Calculated properties

r²SCAN+rVV10 predicts that SrSn2As2 (0001)/Ag2BaSnS4 (100) (remark: this method failed a lab check: work of separation) has a work of separation of 0.332 J/m².